Computed values

With r²SCAN+rVV10, we obtain for tetragonal Y$_{2}$SiTe [I4$_{1}$/amd, No. 141] a mean surface energy of the equilibrium shape of 0.80 J/m², a share of the equilibrium shape on its main form of face of 47 %, a flatness of the equilibrium shape of 1, an elongation of the equilibrium shape of 1.12, a sphericity of the equilibrium shape of 0.864 and a formation energy of a 5 nm particle of -1.073 eV per atom. Calculations on hexagonal Mg$_{5}$Pd [P-62m, No. 189] with r2SCAN yield a share of the equilibrium shape on {0001} of 8.6 %. With r2SCAN, we obtain for hexagonal dimolybdenum nitride (Mo$_{2}$N) [P6$_{3}$/mmc, No. 194] a net moment of 0.00 μB/atom. Calculations on tetragonal ThRh$_{2}$Ge$_{2}$ [I4/mmm, No. 139] with r2SCAN yield a bulk modulus of 160 GPa. Calculations on RbGd2CuSe4 [Cmcm] with r2SCAN yield an energy of formation of -1.74 eV/atom. With r²SCAN+rVV10, we obtain for orthorhombic CdInPS [Pmn2$_{1}$, No. 31] a net moment of 0.00 μB/atom. With RPA, on RPBE's structures, we obtain for the (100) surface of BaPdAl [Pbcm] an adsorption energy of CO in the RPA of -0.89 eV. With r2SCAN, we obtain for orthorhombic CuFeIrS$_{4}$ [Imma, No. 74] a volume of 16.5 Å³/atom. With r²SCAN+rVV10, against HSE06's band edges, we obtain for Pd$_{\mathrm{Ag}}$ in monoclinic Ag$_{2}$CdSnSeS$_{3}$ [Cm, No. 8] a defect's deepest level, from the nearer band edge of 0.39 eV, a defect's donor level, below the conduction-band bottom of 0.74 eV, a defect's classical barrier to capture of 0.55 eV and a peak energy of the acceptor's emission of 0.58 eV. With PBEsol, we obtain for orthorhombic YRhO$_{3}$(121) [Pnma, No. 62] a surface energy of 1.71 J/m2. Calculations on rhombohedral Zr$_{8}$O$_{7}$Se$_{8}$S [R3, No. 146] with r²SCANh yield a net moment of 0.00 μB/atom. Calculations on rhombohedral La$_{2}$Rh$_{3}$Cu [R-3m, No. 166] with r2SCAN yield a calculated band gap of 0.00 eV.